Crystal; Space group; Case; Method; Remark; Result
Ca5 Ga2 Sb6; Pbam; hydrogen interstitial; DD-RSH-CAM; -; "(0/-) thermodynamic transition level above the valence band edge 0.02 eV; (0/-) thermodynamic transition level below the conduction band edge 0.32 eV"
Au1 Br6 I1 Rb2; P2_1/c; -; r2SCAN+rVV10; -; "electric field gradient Vzz at Au 5.14 ×10²¹ V/m²; ηQ(Au) 0.07"
Se2 Te1; P2_1; temperature: 300 K; r2SCAN+rVV10; -; median group speed of heat-conducting phonon modes 1.4 km s⁻¹
AgScSe2; P-3m1; Sc on Ag's site; HSE06; further charges may be stable; "(2+/+) thermodynamic transition level above the valence band edge 1.16 eV; (2+/+) thermodynamic transition level below the conduction band edge 0.36 eV"
ordered Mg0.125Cd0.875O; P3m1; vanadium replacing magnesium, in the growth regime where the defect forms most readily; r2SCAN with HSE06 band edges; "further charges may be stable; Its formation energy is below zero at every Fermi level, so either the crystal takes up this defect in bulk, or a competing phase that would limit it isn't listed"; formation energy at the VBM for charge state +3 -5.55 eV
BiClTe on GaSe; -; -; r2SCAN+rVV10 with HSE06 band edges; -; barrier height for electrons going from GaSe to BiClTe -1.177 eV
ordered Cs0.5Rb1.5AuP; Pm; -; r2SCAN+rVV10; -; "electric field gradient Vzz at Au -59.6 ×10²¹ V/m²; ηQ(Au) 0.01"
Au1 In3 La3; C2/m; 197Au Mössbauer spectrum; r2SCAN; -; "Au Mössbauer ΔEQ 1.92 mm/s; electric field gradient Vzz at Au 17.9 ×10²¹ V/m²; ηQ(Au) 0.19"
fergusonite YNbO4; C2/c; interstitial Nb; r2SCAN with HSE06 band edges; -; "zero-phonon line for electron capture in charge state +5 2.63 eV; relaxation energy E_rel (electron capture, initial charge +5) 0.76 eV; average phonon energy for electron capture in charge state +5 61 meV; HR factor S, lower limit (e⁻ capture, charge state +5) 12.4; classical barrier for nonradiative electron capture in the +5 charge state 1.15 eV; luminescence peak if a centre of charge +5 captures an electron radiatively 1.87 eV"
Ag4 O8 Pd3 Zn1; C2/m; -; r2SCAN; -; "shear modulus of elasticity 28.1 GPa; E 78.9 GPa; elastic anisotropy index Aᵁ 4.4"
zircon-type praseodymium chromate(V); -; -; r2SCAN+U shifted to the HSE06 gap; -; "n(0) 2.02; high-frequency dielectric constant 4.08; n(589 nm) 2.09; double refraction at long wavelengths 0.136; Δn(589 nm) 0.122; photon energy at which the direct absorption coefficient reaches 1 μm⁻¹ 2.35 eV"
Bi1 O19 Ta7; P-6c2; chlorine replacing oxygen, 12l Wyckoff site, x = 0.1, y = 0.38, z = 0.06, chemical potential limit most favouring the defect; r2SCAN with HSE06 band edges; further charges may be stable; midgap formation energy 0.22 eV
wurtzite indium phosphide; P6_3mc; indium antisite on the phosphorus site; HSE06; -; (2+/+) thermodynamic transition level above the valence band edge 0.23 eV
Ba2 La1 O6 Ta1; P2_1/c; lanthanum antisite on the barium site, in the growth regime where the defect forms most readily; r2SCAN with HSE06 band edges; further charges may be stable; "formation energy at the VBM for charge state +1 -3.34 eV; formation energy at the VBM for charge state -1 6.74 eV"
Bi1 O6 Sb1 Zn2; R3; -; r2SCAN; -; "one-dimensional rms displacement of Bi atoms at 0 K 0.032 angstrom; one-dimensional rms displacement of Zn atoms at 0 K 0.046 angstrom; one-dimensional rms displacement of Sb atoms at 0 K 0.031 angstrom; one-dimensional rms displacement of O atoms at 0 K 0.059 angstrom"
Bi2 Se1 Te2; P2_1/m; p-type carriers; HSE06 with spin–orbit coupling; -; S (300 K, doping 1e+18 cm⁻³) 1 uV/K